{"formula": "monoclinic Ba2LuO3(O2)", "sg": "Cm, No. 8", "xc": "DFT (r2SCAN)", "remark": "the magnetic order is undecided", "magnetic moment [μB per atom]": 0.12}
{"formula": "Ti2O3(NO3)2", "sg": "C2/m", "xc": "r²SCAN+U+rVV10", "magnetic moment [μB per atom]": 0.00}